DFT results

| Crystal | Symmetry | Method | Result |
|---|---|---|---|
| Ba2RuPdZn | #44 | r2SCAN | density 7.176 g/cc; mean nearest-neighbour distance 2.849 angstrom; a 4.374 angstrom |
| Pb7S6Se | #148 | PBEsol | ΔHf -0.5 eV atom⁻¹ |